Simulation summary

When Tl3OCl [C2/m] is calculated with r2SCAN+rVV10, the mean distance from the O site to its 6 nearest neighbours is 2.589 Å.